## Ag2CdSnSe2Te2 (space group C2)
DFT (r2SCAN) results
energy relative to the Fmm2 order: -7.355 meV/atom

## ordered AgGe0.5Si0.5Te2 (space group Ama2)
DFT (PBEsol) results
energy relative to the Fmm2 order: 33.37 meV/atom

## Ir4CuNi3 (space group Pmm2)
TM results
remark: doubtful: it includes the strain energy of another functional's geometry
energy relative to the Fmm2 order: -0.469 meV/atom

## Cu2HgSnS2Se2 (space group P1)
r2SCAN0 results
remark: doubtful: it includes the strain energy of another functional's geometry
energy relative to the Fmm2 order: 15.12 meV/atom

## AgHg2InSe2S2 (space group P1)
MS1 results
remark: doubtful: it includes the strain energy of another functional's geometry
energy relative to the Fmm2 order: -0.322 meV/atom

## Ag2HgGeSe2Te2 (space group C2)
hybrid DFT (HSE06) results
remark: doubtful: it includes the strain energy of another functional's geometry
energy relative to the Fmm2 order: -9.722 meV/atom

## Li2HgSiS2Se2 (space group C2)
hybrid DFT (HSE06) results
energy relative to the Fmm2 order: 0.319 meV/atom

## Na4C4P3N (space group Pmm2)
DFT (PBEsol) results
energy relative to the Fmm2 order: -18.11 meV/atom

## Cu2CdSnS2Se2 (space group Pc)
hybrid DFT (HSE06) results
energy relative to the Fmm2 order: -2.431 meV/atom

## ordered In0.5Ga0.5Te0.75S0.25 (space group Cmcm)
DFT (PBEsol) results
energy relative to the Fmm2 order: 1.008 meV/atom

## Ag2HgGeO4 (space group Ama2)
vdW-DF-cx results
remark: doubtful: it includes the strain energy of another functional's geometry
energy relative to the Fmm2 order: 2.734 meV/atom

## Cu2HgGeSe2Te2 (space group P1)
DFT (PBEsol) results
energy relative to the Fmm2 order: -3.242 meV/atom

## Rh2CuNiAl2 (space group Cmcm)
DFT-LDA results
remark: doubtful: it includes the strain energy of another functional's geometry
energy relative to the Fmm2 order: -14.57 meV/atom

## Ag2SbGaTe4 (space group Aem2)
DFT (PBEsol) results
energy relative to the Fmm2 order: 30.55 meV/atom

## ordered Zr0.5Ti0.5Si0.75Ge0.25Te (space group Cc)
hybrid DFT (HSE06) results
remark: doubtful: it includes the strain energy of another functional's geometry
energy relative to the Fmm2 order: 5.208 meV/atom

## Hf4Ni4BiSb3 (space group Pmm2)
SevenNet-l3i5 (machine-learned potential) results
remark: doubtful: it includes the strain energy of another functional's geometry
energy relative to the Fmm2 order: -0.539 meV/atom

## Li2CdGeSe2Te2 (space group Ama2)
SCAN+rVV10 results
remark: doubtful: it includes the strain energy of another functional's geometry
energy relative to the Fmm2 order: 106.9 meV/atom

## Ag2ZnSiS2Te2 (space group C2)
SG4 results
remark: doubtful: it includes the strain energy of another functional's geometry
energy relative to the Fmm2 order: -5.199 meV/atom

## Ag2CdSiSe2Te2 (space group Pc)
DFT (PBEsol) results
energy relative to the Fmm2 order: -7.386 meV/atom

## ordered ZrNBr0.25Cl0.25I0.5 (space group Ama2)
SOGGA results
remark: doubtful: it includes the strain energy of another functional's geometry
energy relative to the Fmm2 order: -3.449 meV/atom

## ordered Sn0.5Ge0.5AlP2 (space group Amm2), Amm2-ordered, unlike-pair fraction 0%
PET-MAD-S 1.6 (machine-learned potential) results
energy relative to the Fmm2 order: 2.982 meV/atom

## AgAuAl (space group Cmmm)
DFT-LDA results
remark: doubtful: it includes the strain energy of another functional's geometry
energy relative to the Fmm2 order: 14.35 meV/atom

## ordered In0.75Al0.25P0.5Sb0.5 (space group Cm)
hybrid DFT (HSE06) results
remark: doubtful: it includes the strain energy of another functional's geometry
energy relative to the Fmm2 order: -24.15 meV/atom

## Li2HgSnS2Te2 (space group Ama2)
DFT (PBEsol) results
energy relative to the Fmm2 order: 76.23 meV/atom

## ordered AgSn0.5Si0.5Te2 (space group P1)
hybrid DFT (HSE06) results
remark: doubtful: it includes the strain energy of another functional's geometry
energy relative to the Fmm2 order: 59.34 meV/atom

## Ag2CdSnS2Se2 (space group P1)
DFT (r2SCAN) results
energy relative to the Fmm2 order: 83.35 meV/atom

## ordered PbSe0.5S1.5 (space group Pmc21)
hybrid DFT (HSE06) results
energy relative to the Fmm2 order: -2.218 meV/atom

## Cu2HgSiSe2Te2 (space group C2)
DFT (PBEsol) results
energy relative to the Fmm2 order: 20.27 meV/atom

## CuAu3Ag2In4Sn2 (space group Pmm2)
r2SCAN+SOC results
remark: doubtful: it includes the strain energy of another functional's geometry
energy relative to the Fmm2 order: 2.712 meV/atom

## Ag2ZnSnS2Te2 (space group Aem2)
DFT (r2SCAN) results
remark: doubtful: it includes the strain energy of another functional's geometry
energy relative to the Fmm2 order: 51.16 meV/atom

## Ag2HgSnS2Se2 (space group C2)
B3PW91 results
remark: doubtful: it includes the strain energy of another functional's geometry
energy relative to the Fmm2 order: 0.009 meV/atom

## Mn3Al3SiGe2 (space group Amm2)
DFT (PBEsol) results
energy relative to the Fmm2 order: 0.034 meV/atom